First-principles data

SevenNet-l3i5 (machine-learned potential) run on P2 Sc3 [P4/m, no. 83] finished: mean atomic volume = 19.1 Å^3/atom
PBEsol run on F1 Hf1 N1 [F-43m, no. 216], under uniaxial strain of -3.6% in the [111] direction finished: mean atomic volume = 11.1 Å^3/atom
PBEsol run on As1 Br1 K2 Li2 [R3m, no. 160], at 2 gigapascals finished: calculated minimum direct band gap = 0.335 eV
PBE run on Ga2 P1 Sb1 [P-4m2, no. 115], (001) in-plane biaxial strain of -2.4% finished: ε_⊥ (normal to the (001) plane) = 1.922 %
MACE-MPA-0 (machine-learned potential) run on V3AgZn8 [P4/mmm] (remark: without LO-TO splitting) finished: highest phonon wavenumber at q = 0 (without LO–TO splitting) = 239 1/cm
PBE+D3(BJ) run on Mo1 Nb1 S8 W2 [P3m1, no. 156], (0001) in-plane biaxial strain of +2%, no out-of-plane cell relaxation (remark: doubtful) finished: density of electronic states g(E) within roughly 0.4 eV on either side of the Fermi level = 0.190 states/eV per atom
PET-OMat-S (machine-learned potential) run on As2 Cd1 K2 Zn1 [P-6m2, no. 187] finished: mean atomic volume = 29.6 Å^3/atom
TPSS run on Hf1 O4 Ti1 [I4_1md, no. 109], (001) in-plane biaxial strain of +2.25% finished: calculated bandgap = 2.42 eV; vs experiment: Hf1 O4 Ti1 (orthorhombic, Pbcn): optical gap = 3.42 eV (film, annealed, indirect allowed transition, XPS Hf:Ti 0.38:0.62, optical absorption)
PBEsol run on Ge1 Se6 Si1 Sn1 [P2, no. 3], (100) in-plane biaxial strain of +1.6% (remark: doubtful: the gap is so narrow that the bands may be inverted) finished: hole effective mass m_h* harmonically averaged over directions = 0.919 m0
MACE-MPA-0 (machine-learned potential) run on Hf3 O8 Zr1 [I-42m, no. 121], under uniaxial strain of +2% in the [001] direction finished: mean atomic volume = 11.6 Å^3/atom
LDA run on Ga4 N3 P1 [P-43m, no. 215] finished: mean atomic volume = 13.0 Å^3/atom
PET-MAD-S 1.6 (machine-learned potential) run on Cl2 F4 Rb2 W1 [P4/mmm, no. 123] (remark: doubtful: it relaxed to a cell whose proportions differ from the given one's by over 8%; without LO-TO splitting) finished: highest phonon wavenumber at q = 0 (without LO–TO splitting) = 588 1/cm